Calculated properties

formula & system & theory & lowest Wiberg bond order from Sn to the ligand's phosphoryl O & highest Wiberg bond order from Sn to the ligand's phosphoryl O & smallest Sn–O(water) Wiberg bond index (WBI) & highest Wiberg bond index (WBI) between Sn and a coordinated water molecule \\
\hline
aqueous [Sn(C2H4O7P2)(H2O)2]²⁻ & distorted seesaw, singlet, ligand bound by 2 phosphoryl O, protonated at alcohol O; ligand, in any protonation state: 1-hydroxyethane-1,1-diphosphonate & ωB97M-V/SMD//B3LYP-D4 with no outer waters & 0.50 & 0.51 & 0.22 & 0.25 \\